r²SCAN+rVV10 run on Be2GeTe4 [I-42m], (100) surface finished: γ_surf = 0.5 J/m2